Within HSE, the C(Si)–C(Si) center in beta-Si₃N₄ (charge +1, spin 1/2, about Cs symmetry, nucleus: N with 3 Si at 1.73 to 1.74 Å, 2.79 Å from the atom with the most spin, mean of 2 alike) is found to have an isotropic ¹⁴N hfcc of 4.37 MHz, a dipolar hyperfine coupling T of ¹⁴N (A∥ = A_iso + 2T) of 2.73 MHz, a ¹⁴N quadrupole coupling constant e²qQ/h of -2.03 MHz, an asymmetry parameter η of 0.22, a Voronoi spin population of the atom of 0.045 electrons and a PAW-sphere s spin population of the atom of 0.002 electrons.

Within rev-vdW-DF2, Rh(111) with adsorbed CNH₂ is found to have a net atoms-in-molecules (AIM) charge of the adsorbate of -0.09 e, a ΔΦ (after minus before adsorption) at one adsorbate per 1.01 nm² of -0.84 eV and a largest harmonic frequency of the adsorbed species of 3532 cm⁻¹.